Simulation summary

transition-state theory on optB88-vdW//r2SCAN+rVV10 predicts that tetrakis(dimethylamido)hafnium adsorbed on a full inhibitor layer of chlorotrimethylsilane (bound by SiMe3Cl → SiC3H9* + Cl*; 2.0 per nm²), less one molecule per cell, on clean (110) facet of W (1.48 nm² cell, gas at 10 Pa) (remark: not checked against measurements; the inhibitors move aside, over an unknown barrier; with estimated vibrations) has a log10 of the equilibrium fractional coverage by the intact molecule at 250 °C, ignoring reactions of 0.0.

harmonic transition-state theory on rev-vdW-DF2 gives H2O* dissociation into OH* and H* on the Si-terminated (112) surface of tetragonal MoSi2 with 12.1 preadsorbed O atoms per nm² (1.24 nm² cell) (remark: this method missed its lab check on clean surfaces' barriers; the layer has a lower arrangement that the search missed; the surface itself rearranges; may include a further rebuilding of the surface; any barrier to entering the layer is left out) a log10 of the probability of reaction per impinging gas molecule at 300 °C, provided the layer does not block it of 0.0.

r2SCAN+rVV10 predicts that non-polar orthorhombic (Pbcn) HfO2 with Al on 3.12% of the cation sites and Nb on 3.12% of the cation sites (stress-free, one quasi-random Hf30AlNbO64 cell) (remark: not checked against measurements) has a shortest axis of the pseudocubic unit cell of 4.883 Å, an intermediate edge length of the pseudocubic cell of 5.182 Å and a max(apc, bpc, cpc) of 5.693 Å.

r²SCAN predicts that an In atom (bonded to 4 O; to 5 O without the defect; 3.11 Å from the defect) at an O vacancy holding one H (charge +1; as H on metal; the missing O was bonded to 2 In, 1 Ga and 1 Zn; nearest metals Ga at 1.9 Å, Zn at 2.5 Å, In at 2.7 Å, In at 3.1 Å and In at 3.6 Å) in In-Ga-Zn oxide (amorphous, 3:2:1 metal atomic ratio) (remark: not checked against measurements; a learned potential made the glass; without the cell's charged background, about 0.2 eV higher per unit of positive charge; with the core hole its sign may differ) has an initial-state chemical shift of the In 1s binding energy from its mean in the defect-free film of 0.09 eV and a defect-induced initial-state shift in the In 1s binding energy of the same atom of -0.02 eV.

r2SCAN+rVV10 predicts that one Ar atom in a-SiO2 (at one cell's lowest site, centred 3.56 Å from the nearest atom of the undisturbed glass, closest contact Ar to O 3.56 Å) (remark: not checked against measurements; a learned potential made the glass) has a gas insertion energy E_ins (w.r.t. the free gas, negative for binding) of -0.28 eV and a zero-point energy correction to the solution energy of 0.00 eV.

PBE0-D3(BJ)//ωB97X-D3(BJ) gives the gas-phase dissociative ionization e⁻ + PtCp(OH) → Pt(OH)⁺ + Cp + 2 e⁻ (remark: not checked against measurements) a 0 K thermochemical limit for the reaction of 12.53 eV.

r²SCAN gives the asymmetric 54.0° grain boundary (-2 -11 8)/(-4 -1 2) (Σ63) in fcc Rh a radius of the largest sphere containing no nuclei of 2.08 Å.

r2SCAN-D4/SMD//B3LYP-D4 predicts that Ge-O bond breaking by H3PO4(aq) in GeO2 modeled as a Ge(OH)F2-OGe(OH)3 cluster (3 further explicit waters, etchant at 1 mol/L, associative path) (remark: this method missed its lab check) has a Gibbs energy ΔG at 25 °C of the third intermediate (an adduct) referenced to infinitely separated reactants of -17.6 kJ/mol, a ΔG_IM4 relative to the sum of the isolated reactants (adduct, T = 25 °C) of -10.2 kJ/mol, a relative free energy ΔG of the Ge–O bond-breaking transition state TS5 at 25 °C (separated reactants taken as zero) of -5.5 kJ/mol and a Gibbs energy ΔG of the post-reactive complex relative to the reactants at infinite separation (25 °C) of -13.1 kJ/mol.